Calculations on orthorhombic ZnSiN2 (-3% uniaxial deformation along [001], cell otherwise fixed) with PBE+D3 yield a hole conductivity effective mass (directional harmonic mean) of 1.062 m_0, an energy relative to the unstrained structure of 12.19 meV atom⁻¹ and a longitudinal stress in uniaxial tension (+) or compression (−) of -12.87 GPa.